Q: What does DFT (r2SCAN) give for CaMgY4O8 (Amm2)?
A: The maximum zone-centre phonon frequency ω_max of the modelled cell is 605.3 cm⁻¹.

Task: estimate the HSE06+D3 result for In2GaAl3Se3S3 (P31m, #157).
Answer: maximum zone-centre phonon frequency ω_max of the modelled cell 412.1 cm⁻¹ and excess enthalpy over a mechanical mixture of P3m1 GaAlSeS and P3m1 InAlSeS 1.958 meV atom⁻¹

Q: What does SevenNet-l3i5 (machine-learned potential) give for Fe8Sb3As (I4mm, #107)?
A: The maximum zone-centre phonon frequency ω_max of the modelled cell is 246.8 cm⁻¹ and the excess enthalpy over a mechanical mixture of P4/nmm Fe2As and P4/nmm Fe2Sb is 2.750 meV atom⁻¹.

Q: What does DFT (PBEsol) give for Lu2Si2O7 (C2/m)?
A: The maximum zone-centre phonon frequency ω_max of the modelled cell is 1080 cm⁻¹.

Q: What does MACE-MPA-0 (machine-learned potential) give for Ba3As2 (P-3m1, #164) (remark: doubtful: it relaxed to a cell whose proportions differ from the given one's by over 8%)?
A: The maximum zone-centre phonon frequency ω_max of the modelled cell is 125.2 cm⁻¹.

Task: estimate the PET-OMat-S (machine-learned potential) result for HfZrVNi (P4mm, #99).
Answer: maximum zone-centre phonon frequency ω_max of the modelled cell 228.3 cm⁻¹

Task: estimate the DFT (r2SCAN) result for MnCr2Se4 (P-1) (-2% biaxial strain in the (001) plane) (remark: doubtful).
Answer: maximum zone-centre phonon frequency ω_max of the modelled cell 296.2 cm⁻¹, maximum local spin moment 4.380 Bohr magnetons, strain energy 6.788 meV atom⁻¹ and mean in-plane stress (negative in compression) -2.752 GPa

Task: estimate the DFT (PBEsol) result for HgMg3Te4 (P-43m, #215).
Answer: maximum zone-centre phonon frequency ω_max of the modelled cell 263.5 cm⁻¹

Q: What does MACE-MPA-0 (machine-learned potential) give for SnPb3S2Se2 (Cm, #8)?
A: The maximum zone-centre phonon frequency ω_max of the modelled cell is 191.0 cm⁻¹ and the excess enthalpy over a mechanical mixture of C2/m Pb2SSe and C2/m Sn2SSe is 2.265 meV atom⁻¹.

Q: What does hybrid DFT (HSE06) give for Cd6TeS4Se (Cm, #8)?
A: The maximum zone-centre phonon frequency ω_max of the modelled cell is 282.5 cm⁻¹ and the excess enthalpy over a mechanical mixture of P31m Cd6S5Se and P31m Cd6Te5Se is 9.826 meV atom⁻¹.

Task: estimate the SevenNet-0+D3(BJ) (machine-learned potential) result for AgAuBr4 (C2/c).
Answer: maximum zone-centre phonon frequency ω_max of the modelled cell 214.0 cm⁻¹

Q: What does DFT (PBEsol) give for ZrSn7O16 (P1) (remark: doubtful: the cell isn't fully relaxed)?
A: The maximum zone-centre phonon frequency ω_max of the modelled cell is 716.9 cm⁻¹ and the excess enthalpy over a mechanical mixture of Pbca ZrO2 and Pbca SnO2 is 6.593 meV atom⁻¹.

Task: estimate the DFT (r2SCAN) result for Pd2Cl3F5 (Cm).
Answer: maximum zone-centre phonon frequency ω_max of the modelled cell 642.6 cm⁻¹ and excess enthalpy over a mechanical mixture of I41md PdF4 and I41md PdCl4 15.71 meV atom⁻¹

Q: What does hybrid DFT (HSE06) give for Rb2ZrClI4Br (I4mm, #107)?
A: The maximum zone-centre phonon frequency ω_max of the modelled cell is 318.2 cm⁻¹.

Task: estimate the DFT (r2SCAN) result for In4AlGaAs4Sb2 (P1, #1).
Answer: maximum zone-centre phonon frequency ω_max of the modelled cell 336.8 cm⁻¹ and excess enthalpy over a mechanical mixture of Cm In2AlAs2Sb and Cm In2GaAs2Sb 0.596 meV atom⁻¹

Q: What does PET-OMat-S (machine-learned potential) give for Fe3GaSi2 (P6/mmm, #191) (biaxially strained by -0.8% in the (0001) plane)?
A: The maximum zone-centre phonon frequency ω_max of the modelled cell is 460.0 cm⁻¹, the strain energy is 2.587 meV atom⁻¹ and the mean in-plane stress (negative in compression) is -3.900 GPa.

Q: What does DFT (PBEsol) give for CsAuZnTe2 (Cmme, #67)?
A: The maximum zone-centre phonon frequency ω_max of the modelled cell is 193.7 cm⁻¹.

Task: estimate the r2SCAN+D3(BJ)-ATM result for La2YC3O9F3 (Amm2, #38).
Answer: maximum zone-centre phonon frequency ω_max of the modelled cell 1480 cm⁻¹

Q: What does hybrid DFT (HSE06) give for OsRuFe2P8 (C2/m)?
A: The maximum zone-centre phonon frequency ω_max of the modelled cell is 522.3 cm⁻¹ and the excess enthalpy over a mechanical mixture of P2/m RuFeP4 and P2/m OsFeP4 is -0.779 meV atom⁻¹.

Q: What does hybrid DFT (HSE06) give for Li2Tl2STe2Se (C2)?
A: The maximum zone-centre phonon frequency ω_max of the modelled cell is 348.7 cm⁻¹ and the excess enthalpy over a mechanical mixture of C2 Li2Tl2STe3 and C2 Li2Tl2SSe3 is 5.998 meV atom⁻¹.

Task: estimate the DFT (r2SCAN) result for Sc3TlIn2Te6 (C2/m, #12).
Answer: maximum zone-centre phonon frequency ω_max of the modelled cell 235.0 cm⁻¹ and excess enthalpy over a mechanical mixture of R-3m ScInTe2 and R-3m ScTlTe2 0.758 meV atom⁻¹

Task: estimate the PET-OMat-S+D3(BJ) (machine-learned potential) result for ScGaS3 (P21/m, #11).
Answer: maximum zone-centre phonon frequency ω_max of the modelled cell 393.5 cm⁻¹

Q: What does rVV10 give for AlOCl (Pmmn)?
A: The maximum zone-centre phonon frequency ω_max of the modelled cell is 779.6 cm⁻¹.

Q: What does DFT (r2SCAN) give for VFe3O6 (R3, #146) (remark: not the ground state; doubtful: the result may have an error that comes from the set-up or the analysis)?
A: The maximum zone-centre phonon frequency ω_max of the modelled cell is 759.8 cm⁻¹.

Q: What does DFT (PBEsol) give for Sn4S3Se (Pmmm, #47)?
A: The maximum zone-centre phonon frequency ω_max of the modelled cell is 208.0 cm⁻¹.

Q: What does DFT (PBEsol) give for ScAl2BN4 (Pm, #6)?
A: The maximum zone-centre phonon frequency ω_max of the modelled cell is 1006 cm⁻¹.

Task: estimate the r2SCAN+D3(BJ)-ATM result for ZrSnO4 (Cmmm, #65).
Answer: maximum zone-centre phonon frequency ω_max of the modelled cell 770.7 cm⁻¹

Q: What does rVV10 give for SbAsO2F2 (P1, #1)?
A: The maximum zone-centre phonon frequency ω_max of the modelled cell is 691.8 cm⁻¹ and the excess enthalpy over a mechanical mixture of P21 AsOF and P21 SbOF is -1.642 meV atom⁻¹.

Task: estimate the PET-OMat-S (machine-learned potential) result for SnPb4S2Se3 (Imm2, #44).
Answer: maximum zone-centre phonon frequency ω_max of the modelled cell 189.3 cm⁻¹

Q: What does hybrid DFT (HSE06) give for InGa2AlO6 (P1, #1)?
A: The maximum zone-centre phonon frequency ω_max of the modelled cell is 769.2 cm⁻¹ and the excess enthalpy over a mechanical mixture of R-3 In3AlO6 and R-3 Ga3AlO6 is 25.54 meV atom⁻¹.

Task: estimate the DFT (PBEsol) result for NaLuS2 (R-3m, #166).
Answer: maximum zone-centre phonon frequency ω_max of the modelled cell 283.2 cm⁻¹

Task: estimate the SevenNet-0+D3(BJ) (machine-learned potential) result for Zn2SiO4 (Cmc21, #36).
Answer: maximum zone-centre phonon frequency ω_max of the modelled cell 784.0 cm⁻¹